DFT results

[DFT-PBEsol] HfZrGeSiO8 in I-4, neutral hafnium vacancy, relative to the pure elements, supercell of 48 atoms: E_form = 17.7 eV
[DFT-PBEsol] SnGe3SSe3 in R3m, neutral selenium vacancy (site 2 of 3), relative to the pure elements, supercell of 32 atoms (remark: doubtful: it includes the strain energy of another functional's geometry): E_form = 2.4 eV
[PET-MAD-S 1.6 (machine-learned potential)] HfSSe in P-6m2, neutral hafnium vacancy (next to 6 Se), relative to the pure elements, supercell of 24 atoms (remark: doubtful: it includes the strain energy of another functional's geometry): E_form = 5.1 eV
[SevenNet-l3i5 (machine-learned potential)] monoclinic scandium oxide, neutral oxygen vacancy (site 1 of 5), 45-atom simulation cell, Sc-rich chemical potentials: E_form = 0.3 eV
[DFT-PBEsol] alpha-aluminum fluoride, neutral hydrogen interstitial defect, 32-atom simulation cell, Al-rich chemical potentials: E_form = 2.7 eV
[DFT (LDA)] MgCdZnTe3 in P3m1, neutral zinc on the magnesium site, relative to the pure elements, supercell of 24 atoms: E_form = 1.3 eV
[DFT-r2SCAN] TiNbCN in P-6m2, neutral nitrogen vacancy (next to 1 Nb and 4 Ti), relative to the pure elements, supercell of 36 atoms: E_form = 3.5 eV
[MACE-MPA-0+D3(BJ) (machine-learned potential)] SnHf3O8 in P3m1, neutral Sn-on-Hf antisite (site 3 of 3), 36-atom cell, from the pure elements: E_form = 6.3 eV
[DFT-PBEsol] TaNbCN in P3m1, neutral tantalum on the niobium site, relative to the pure elements, supercell of 36 atoms: E_form = 0.0 eV
[MACE-MPA-0 (machine-learned potential)] barium aluminum tantalate in P4/mmm, neutral tantalum vacancy, relative to the pure elements, supercell of 40 atoms: E_form = 13.7 eV
[revTPSS] SnPtS2Te2 in Cm, neutral platinum vacancy, relative to the pure elements, supercell of 24 atoms (remark: doubtful: it includes the strain energy of another functional's geometry): E_form = 1.6 eV
[MACE-MPA-0 (machine-learned potential)] antifluorite potassium hexachloroplatinate in Fm-3m, neutral chlorine vacancy, relative to the pure elements, supercell of 36 atoms: E_form = 1.6 eV